At the r2SCAN+rVV10 level, SnSi (space group F-43m) shows a calculated Kane energy E_P of the lowest direct interband transition of 17.86 eV.
According to r2SCAN+rVV10, CsGeI3 (space group R3m) has a d_h of 33.4 pC/N, a minimum principal strain per unit electric field along the polar axis of 1.0 pC/N, a largest shear component of the piezoelectric tensor d_ij of 54.8 pC/N and a max. thickness-shear k² of 14.5 %.
At the G0W0@r2SCAN level, Cs2Te3 (space group Cmc21) (start: r²SCAN) shows a lowest direct E_g^QP (G0W0 from r2SCAN) of 1.50 eV and a lowest direct bandgap relative to the fundamental bandgap (one-shot GW from r2SCAN) of 0.06 eV.
At the r2SCAN+rVV10 level, SnAl2CdSb4 (space group I-42m, no. 121) shows a formation enthalpy of -0.1 eV/atom.